- PtBrCl [No. 9], +1.5% (010) biaxial strain, out-of-plane dimension fixed: HSE06@PBE computed bandgap 2.01 eV
- BaFe$_2$ZrO$_6$ [No. 146]: PBE computed bandgap 1.08 eV
- InSc$_2$N$_3$ [No. 164], same cell size and shape as YSc$_2$N$_3$: PBEsol computed bandgap 0.91 eV
- tetragonal NbHfO4 [P-4m2, tetragonal], P = 1.5 GPa: PBE computed bandgap 0.00 eV
- Sr$_2$TiRuO$_6$ [No. 123], +3% (001) biaxial strain, out-of-plane dimension fixed: optB88-vdW computed bandgap 0.00 eV
- BaPbSr2Hf4O12 [I4/mmm], at 15 GPa: SCAN computed bandgap 4.01 eV
- OsRuB$_4$ [No. 25], +2% isotropic strain within the (001) plane: rev-vdW-DF2 computed bandgap 0.00 eV
- Pb$_2$HgSe$_3$ [No. 164], 1.5 GPa: mBJ computed bandgap 0.53 eV